First-principles data

* CeMgSn (Pnma): GGA-PBEsol bulk elastic modulus 54 GPa